Simulation summary

Calculations on a C atom (bonded to 2 H, C and S) of intact adsorbed BuSH on dried amorphous SiO2, with strained, exposed Si and 1.4 free OH per nm² (coverage 0.69 per nm²) with PBEsol ΔSCF on r²SCAN+rVV10 geometries (remark: not checked against measurements; one small patch, and a learned potential made the glass; the surface is metastable, as it has a lower form) yield a core-level C 1s binding-energy shift (relative to C bonded to 2 H, C and S in gaseous BuSH) of 0.78 eV.

Calculations on a C atom (bonded to F, and to 3 Ru of the surface) of intact adsorbed CF on bare Ru(0001) slab (surface concentration Γ = 0.99 nm⁻²) with PBEsol ΔSCF on r²SCAN+rVV10 geometries (remark: not checked against measurements) yield a carbon 1s core-electron binding energy shift (ΔCEBE) from C bonded to 4 H in gaseous CH4, after addition of the work function of the surface without adsorbate of -0.58 eV.

Calculations on a C atom (bonded to N and 2 C; C-N 1.35 Å, C-C 1.40 to 1.41 Å) of intact adsorbed benzotriazole on Al2O3(0001) (α phase, clean surface) (surface concentration Γ = 0.73 nm⁻²) with PBEsol ΔSCF on r²SCAN+rVV10 geometries (remark: not checked against measurements) yield a core-level C 1s binding-energy shift (relative to C bonded to N and 2 C in gaseous benzotriazole, 1.36, 1.39 and 1.41 Å from its heavy neighbours) of -0.52 eV.

Calculations on a C atom (bonded to O and 2 C) of intact adsorbed hexafluoroacetylacetone (enol) on OH-terminated amorphous HfO2 (6.7 OH nm⁻²) (surface concentration Γ = 0.84 nm⁻²) with r²SCAN ΔSCF on r²SCAN+rVV10 geometries (remark: not checked against measurements; one small patch, and a learned potential made the glass; at best metastable, as a reacted form is lower; a bond of the surface opens) yield a change in carbon 1s binding energy from that of carbon bonded to O and 2 C in gaseous hexafluoroacetylacetone at heavy-atom distances of 1.23, 1.43 and 1.54 Å of -2.59 eV, an initial-state part of the C 1s shift (relative to C bonded to O and 2 C in gaseous Hhfac, 1.23, 1.43 and 1.54 Å from its heavy neighbours) of -1.29 eV and a final-state (screening) part of the C 1s shift (relative to C bonded to O and 2 C in gaseous Hhfac, 1.23, 1.43 and 1.54 Å from its heavy neighbours) of -1.30 eV.